First-principles data

Compound; System; Theory; Remark; Result
(101) face of alpha-cristobalite SiO2 carrying 4.9 hydroxyls per square nanometre as single silanols; "C atom (in C4H10AlO4; bonded to H, O and 2 C) of the adsorbed product of the step O-AlMe(OiPr)* + O3 → O-Al(OiPr)(OOOMe)* (earlier: AlMe2(OiPr) monomer binds at O-H and loses Me as CH4), areal coverage of 0.61 per square nanometer"; r2SCAN+rVV10; the product may have lower forms; "C-H bond distance 1.10 Å; C-O bond distance 1.44 Å; carbon–carbon bond length 1.52 Å; vertical distance above the highest heavy atom of the adsorbate-free surface 2.2 Å"
clean monoclinic HfO2(-111) surface; C atom (bonded to H and 2 C, and to Hf of the surface) of intact adsorbed acetylacetone (enol), areal coverage of 0.76 per square nanometer; r2SCAN+rVV10; at best metastable, as a reacted form is lower; "C-H bond distance 1.09 Å; smallest bonded C–C distance 1.39 Å; longest C–C bond length 1.53 Å; interatomic distance of the C-Hf bond (adsorbate to substrate) 2.72 Å; vertical distance above the highest heavy atom of the adsorbate-free surface 1.1 Å"
Ir(111) slab with a p(2×2) array of O adatoms in threefold fcc positions (¼ monolayer); "C atom (in C6H15O3Si; bonded to 2 H, O and C; C-O 1.42 Å, C-C 1.51 Å; one of 2 alike) of reacted Si(OEt)4 (split into C6H15O3Si (on Ir and O) and C2H5O (on Ir)), areal coverage of 0.98 per square nanometer"; r2SCAN+rVV10; other products may be lower; "C-H bond distance 1.10 Å; vertical distance above the highest heavy atom of the adsorbate-free surface 2.3 Å"
Ru(0001)-(2×2) with 0.25 ML of O in hcp sites; "C atom (in C6H5S; bonded to H and 2 C, and to Ru of the surface; C-C 1.41 to 1.44 Å, C-surface Ru 2.36 Å) of reacted PhSH (split into C6H5S (on O and Ru) and H (on Ru)), areal coverage of 0.99 per square nanometer"; r2SCAN+rVV10; other products may be lower; "C-H bond distance 1.09 Å; vertical distance above the highest heavy atom of the adsorbate-free surface 1.0 Å"
uncovered (110) face of molybdenum; "C atom (bonded to 3 H and Si; one of 4 alike) of intact adsorbed SiMe3(NHSiMe3), areal coverage of 0.89 per square nanometer"; r2SCAN+rVV10; -; "C-H bond distance 1.09 Å; C-Si bond distance 1.87 Å; vertical distance above the highest heavy atom of the adsorbate-free surface 4.8 Å"
bare RuAl(110); C atom (bonded to H and 2 C, and to Ru of the surface) of intact adsorbed acetylacetone (enol), coverage 1.00 per nm²; r2SCAN+rVV10; -; "C-H bond distance 1.08 Å; smallest bonded C–C distance 1.43 Å; longest C–C bond length 1.45 Å; interatomic distance of the C-Ru bond (adsorbate to substrate) 2.16 Å; vertical distance above the highest heavy atom of the adsorbate-free surface 2.2 Å"
adsorbate-free Si(100) with buckled Si-Si dimers in a p(2×2) arrangement; "C atom (bonded to H and 2 C, and to Si of the surface; one of 2 alike) of intact adsorbed MgCp2, areal coverage of 0.85 per square nanometer"; r2SCAN+rVV10; partly dissociated, with a bond stretched by over 18%; "C-H bond distance 1.09 Å; carbon–carbon bond length 1.47 Å; interatomic distance of the C-Si bond (adsorbate to substrate) 2.04 Å; vertical distance above the highest heavy atom of the adsorbate-free surface 1.4 Å"